Simulation summary

Formula & Space group & Case & Functional & Remark & Result \\
\hline
ZrO$_2$ (polar orthorhombic, No. 29) doped with Al and Ta on 6.25% and 6.25% of the cation sites respectively & - & zero pressure, single Zr$_{28}$Al$_2$Ta$_2$O$_{64}$ SQS realization, uniform (no nucleation or domain walls) switching through the tetragonal phase & LDA & not checked against measurements & activation barrier for ferroelectric switching 28.0 meV per formula unit; energy difference between the reversed and initial states at fixed dopant positions 3.0 meV per formula unit; switched charge density along c divided by two (P$_s$) 51.8 μC cm⁻² \\
AlN(0001) with three NH$_2$ and one NH$_3$ per four surface Al atoms & - & pyridine adsorbed, cell footprint 1.00 nm² & ωB97M-V//r²SCAN+rVV10 & not checked against measurements; the polar slab has an unscreened field & molecular adsorption energy, E(surface + molecule) − E(surface) − E(molecule) -0.60 eV \\
aqueous conversion of [In(C2H4NO2)(H2O)4]²⁺ (octahedral, singlet, ligand bound by 1 amine N and 1 carboxyl O) to [In(C2H5NO2)(OH)(H2O)4]²⁺ (octahedral, singlet, ligand bound by 1 carboxyl O, protonated at amine N) & - & balanced by liquid water; ligand, in any protonation state: glycinate & r²SCAN-D4/SMD//B3LYP-D4 with no outer waters & not checked against measurements & standard free energy change ΔG° at 25 °C 6.5 kJ mol⁻¹ \\
(O$_2$)_i in a-GaZnO (Ga:Zn = 1:5) & - & charge -1, as a superoxide ion, with O bonded to Zn at 2.02 Å, Zn at 2.49 Å, and O bonded to Zn at 2.03 Å & r2SCAN & a learned potential made the glass & O–O bond length 1.338 Å; harmonic frequency of the defect's highest localized mode with the host clamped 1161 cm^-1; mean q$_{Bader}$ of that O -0.40 e \\
BOH on Ru(0001) & - & - & rev-vdW-DF2 & this method missed its lab check & formation energy (gas-phase references: BH$_3$, H$_2$O, H$_2$) -2.73 eV \\
gas-phase dissociative electron attachment e⁻ + GeMe2F → GeMeF + CH3⁻ & - & - & PBE0-D3(BJ)//ωB97X-D3(BJ) & not checked against measurements & thermodynamic threshold (T = 0 K) 1.78 eV \\
trivalent germanium center (three Ge-Ge back bonds) plus added hydrogen near the (001) Ge/Al$_2$O$_3$ boundary & - & 0.5 Å into the germanium from its lower (001) interface with Al$_2$O$_3$ (interface 2) & r2SCAN & one site in one model; shallow levels aren't counted; a lower structure may be missing & defect charge stable across the Ge bandgap 0.00 e \\
SiI$_3$N(CH$_3$)$_2$* → N(CH$_3$)$_2$* + SiI$_3$* on Si-terminated tetragonal WSi$_2$(112) & - & - & RPBE//rev-vdW-DF2 & not checked against measurements & ΔE of reaction with adsorbates at infinite separation -1.62 eV \\
the gas-phase reaction Ir(Me-amd)(chd) + NH3 → Ir(NH2)(chd) + HMe-amd & - & Me-amd: N,N'-dimethylacetamidinato, chd: 1,3-cyclohexadiene & CCSD(T)//PBE0-D3(BJ) & not checked against measurements; the saddle lies below the separated products; the reactants first form a complex; the barrier from the reactants' complex may be much higher & single-step enthalpy of the transition state relative to separated reactants at 298 K -8.3 kJ mol⁻¹ \\
rupture of the Si–N bond of Si(NH$_2$)$_3$-NH$_2$ (a model cluster for silicon nitride) by a water molecule with the aid of the F⁻ anion in aqueous solution & - & associative attack at 1 molar etchant, with 3 more water molecules included explicitly & ωB97M-V/C-PCM//B3LYP-D4 & this method missed its lab check; the change with temperature is unreliable; ωB97M-V's Si-N barriers are far below those from measured etch rates & log10 of the per-bond transition state theory rate in s⁻¹ at 80 °C in 1 M etchant -4.0 \\
Al$_7$BN$_8$ & Cm & hydrogen interstitial defect, ordered structure, atoms exchanged with the bulk elements & r²SCAN with HSE06 band edges & a lower state may be missing; not checked against measurements & formation energy with the Fermi level at midgap -0.17 eV; lowest-formation-energy charge state at midgap 1 e \\
surface reaction HCOOH_ads → HCOO_ads + H_ads on Mo(110) with 5.3 × 10¹⁴ cm⁻² of preadsorbed Cl & - & 1.12 nm² of surface per periodic cell & harmonic transition-state theory on r²SCAN+rVV10//rev-vdW-DF2 & the same calculation in rev-vdW-DF2 missed its lab check on clean surfaces' barriers; the barrier may be too high, as the path starts above the reactants' lowest state; the layer rearranges into a higher form than its reference, and a lower one may exist; any barrier to entering the layer is left out & log10 of the reactive sticking probability at 300 °C, assuming no blocking by the layer 0.0 \\
the reaction Co(CO)(NO)* → Co(NO)* + CO* on Co/Si-terminated CoSi(100) precovered with 15.4 Si per nm² & - & 1.17 nm² cell & r²SCAN+rVV10//rev-vdW-DF2 & the same calculation in rev-vdW-DF2 missed its lab check on clean surfaces' barriers; the surface itself rearranges; the slab's lower magnetic state isn't used & reverse E$_a$ relative to isolated adsorbed products 1.33 eV \\
m-hafnium oxide & - & hydrogen-aluminum pair (H$_\text{i}$–Al$_\text{Hf}$), charge -1, spin 1/2, about C1 symmetry, nucleus: H with 1 O at 0.97 Å and 1 Hf at 2.56 Å, part of the defect, 2.56 Å from the atom with the most spin & HSE06 & this charge is never the stable one & ¹H isotropic hyperfine coupling constant 2.28 MHz; electron–nuclear dipolar coupling A$_{dip}$ of ¹H (A∥ = A$_{iso}$ + 2A_dip) 1.92 MHz; Voronoi spin population of the atom 0.007 electrons; l = 0 projected spin population in the atom's PAW sphere 0.001 electrons \\
indium gallium oxide (amorphous, 1 In per 1 Ga) & - & In atom (with a share of the trapped electrons; neighbours O at 2.06, 2.12, 2.12 and 2.42 Å; nearest metal In at 3.03 Å; 1.76 Å from the defect) at an O vacancy (charge 0; the missing O was bonded to 3 In; nearest metals In at 1.8 Å, In at 2.0 Å, In at 2.0 Å, Ga at 3.2 Å and In at 3.6 Å) & LAK ΔSCF on r²SCAN geometries & not checked against measurements; a learned potential made the glass & In 3d core-level binding energy shift relative to the In average in the defect-free film -0.32 eV \\
Si(100)-(2×1):H with one H bonded to each Si of every dimer & - & band of the antisymmetric deformation of CH3 bonded to Si (6 modes per cell) at the reacting site after the step Si-H* + SiMe3(NMe2) → Si-SiMe3* + HNMe2, cell covering 1.2 square nanometres & r²SCAN+rVV10 & not checked against measurements; this method's intensities are noisy on Si and Ge, and weak ones by twofold or more; the product may have lower forms & integrated IR absorption intensity per cell, polarised along the surface normal 7.0 km/mol \\
Cl at the coincidence interface of Cu(111) with Ta-terminated WC-type TaN(0001) & - & substituting on the most open Cu site, one solute atom per 0.66 nm², matched at 4:3 surface cells, rotated by 30°, TaN strained by -0.6% and -0.6% & r2SCAN & not checked against measurements; an idealized interface, with no sites tried inside the TaN & segregation energy ΔE$_{seg}$ from a bulk Cu substitutional site (negative if bound) -0.53 eV \\
hydroxylated anatase TiO2(001), with 4.7 terminal OH per nm², after adsorbing 0.8 HCl per nm² & - & 1.28 nm² cell & HSE06//r²SCAN+rVV10 & a rebuilt layer, which a real surface needn't reach & energy of the slab's highest occupied electronic state, with the vacuum level at zero -8.32 eV; E$_{LUMO}$ − E$_{vac}$ of the slab -4.53 eV \\
clean, distorted cubic TaN(100) surface & - & surface Ta atom (bonded to H and 5 N, and to Si of the adsorbate; 0.6 Å below the adsorbate-free surface's top heavy atom; one of 2 alike) beside reacted Si2H6 (split into 2 × SiH3 (on Ta)), at a coverage of 0.65/nm² & r²SCAN ΔSCF on r²SCAN+rVV10 geometries & its lab check passed, but had no case like this; the thin slab distorts; the surface is metastable, as it has a lower form; the slab is probably too thin, so it may be 0.4 eV off; other products may be lower & Ta 4f7/2 core-level shift with respect to the substrate line -0.24 eV; Ta 4f7/2 core-level shift excluding final-state screening, relative to the same line of the substrate -0.35 eV; ΔBE_final(Ta 4f7/2) vs. substrate peak 0.11 eV \\
fluorinated silicate glass (SiOF) containing 7 at.% F (Si$_{36}$F$_8$O$_{68}$ cell) & - & one NH3 molecule, most stable location in one simulation box, center-to-nearest-atom distance in undisturbed glass: 2.16 Å, shortest contact: H···F 2.01 Å & r²SCAN on r²SCAN+rVV10 geometries & not checked against measurements; the glass is a bond-switching model & solution energy E$_{sol}$ (gas-phase reference, negative = bound) -0.24 eV \\
In-Ga-Zn oxide (amorphous, 10:1:1 metal atomic ratio) & - & O atom (bonded to 4 In; 3.49 Å from the defect) at an O vacancy (charge +2; the missing O was bonded to 3 In and 1 Zn; nearest metals Zn at 2.3 Å, In at 2.3 Å, In at 2.4 Å, In at 2.7 Å and Zn at 3.1 Å) & r2SCAN & not checked against measurements; a learned potential made the glass; without the cell's charged background, about 0.2 eV higher per unit of positive charge; with the core hole its sign may differ & O 1s binding energy shift without final-state effects, relative to the O average in the defect-free film 0.81 eV; O 1s binding energy shift in the initial-state approximation, relative to the same atom without the defect 0.30 eV \\
methylated a-SiO$_2$ representing SiOCH, with surface densities of 2.8 nm⁻² for Si-CH$_3$ and 1.4 nm⁻² for OH & - & triisobutylaluminium adsorbed, cell footprint 1.45 nm² & transition-state theory on ωB97M-V//r²SCAN+rVV10 & not checked against measurements; crowded by its periodic images; one patch of a glass that a learned potential made; the slab may have a lower form & Arrhenius E$_a$ for molecular desorption at 250 °C 1.29 eV; log10 of the rate coefficient for molecular desorption in s⁻¹ at 150 °C 4.6; log10 of the rate coefficient for molecular desorption in s⁻¹ at 250 °C 7.6; log10 of the rate coefficient for molecular desorption in s⁻¹ at 350 °C 9.6; log10 of the rate coefficient for molecular desorption in s⁻¹ at 450 °C 11.0 \\
bare (110) face of NiAl & - & F atom (bonded to Si, and to Al of the surface) of intact adsorbed SiMe3F, at a coverage of 1.08/nm² & r²SCAN ΔSCF on r²SCAN+rVV10 geometries & not checked against measurements; the hole is probably overscreened in this small cell & core-level F 1s binding-energy shift (relative to F bonded to Si in gaseous SiMe3F, after adding the adsorbate-free surface's work function) -0.10 eV; final-state (screening) part of the F 1s shift (relative to F bonded to Si in gaseous SiMe3F, after adding the adsorbate-free surface's work function) -2.55 eV \\
O-vacancy defect near the Hf$_{0.5}$Zr$_{0.5}$O$_2$(100) (orthorhombic)/SiO$_2$ (amorphous) interface & - & 0.7 Å into the orthorhombic Hf0.5Zr0.5O2 from interface 1, total charge 0, reaction: the O vacancy + H2 → 2 H on its cations & RPBE & one path at one site in one model; the H2 is bound to the site; a doubtful saddle; no saddle lies above both ends; more than one step, with one saddle converged; not checked against measurements & energy of the transition state relative to the final state 1.82 eV \\